Computed values

HSE06 run on alpha-SnO (P4/nmm) finished: lattice constant c = 5.069 Å; vs experiment: a = 3.802, c = 4.836 Å (litharge type (B10), 299 K)